First-principles data

| Crystal | Space group | System | Theory | Result |
|---|---|---|---|---|
| O6 Se1 Sn3 | P-1 | -1.6% (001) biaxial strain | rev-vdW-DF2 | calculated lowest direct bandgap 1.745 eV |
| Mo1 Ta1 | Cmmm | shear strain of +3.6% between the [100] and [010] directions | DFT (PBE) | mean density of states in a window of roughly ±0.2 eV centred on EF 0.718 states/eV per atom; average Fermi velocity 6.548 10⁵ m/s; total energy per atom referenced to zero strain 3.344 meV atom⁻¹; shear stress τ 1.907 GPa |
| Ge2 Ni1 Ru1 | Pmn21 | at 5 gigapascals | r2SCAN meta-GGA | mean atomic volume 13.7 Å³/atom |
| Cd1 S1 Se1 Zn1 | Pmm2 | +1.6% uniaxial strain parallel to [001] | Stillinger-Weber (force field) | wavenumber of the lowest-lying optical phonon at the Brillouin zone centre (negative if imaginary) 125.9 cm-1 |